DFT results

O vacancy decorated with 2 H atoms near the amorphous SiO2/amorphous InGaZnO4 interface, in the amorphous InGaZnO4, 6.4 Å away from interface 1; r2SCAN meta-GGA (remark: one site in one model; a nearby site is lower; a lower state of another sort isn't counted; a lower structure may be missing; the passivant doesn't stay bonded at the defect; not checked against measurements); binding energy of 2 H relative to free atoms (positive = bound), in charge state +2 before and after 5.71 eV